DFT results

Si(100)-(2×1), with one Cl on each dimer atom, N atom (in C8H24N4Zr; bonded to 2 C and Zr; one of 3 alike) of reacted Zr(NMe2)4 (split into C6H18ClN3Zr (with Cl from the slab, with no bond to the surface) and C2H6N (on Si)), coverage 0.85 per nm² / r2SCAN+rVV10 (remark: other products may be lower) / N-C bond distance: 1.45 Å / N-Zr bond distance: 2.04 Å / height relative to the topmost heavy atom of the surface before adsorption: 2.8 Å
amorphous SiO2 bearing 4.1 OH groups per square nanometer, N atom (in C2H6NSn; bonded to 2 C and Sn) of the adsorbed product of the step O-H* + (O)2Sn(NMe2)2* → (O)3Sn(NMe2)* + HNMe2 (earlier: Sn(NMe2)4 binds at O-H and loses NMe2 as HNMe2, then the grafted group loses NMe2 as HNMe2 to another O-H), coverage 0.69 per nm² / r2SCAN+rVV10 (remark: one small patch, and a learned potential made the glass; the surface is metastable, as it has a lower form; the product may have lower forms) / N-C bond distance: 1.46 Å / N-Sn bond distance: 1.99 Å / height relative to the topmost heavy atom of the surface before adsorption: 1.9 Å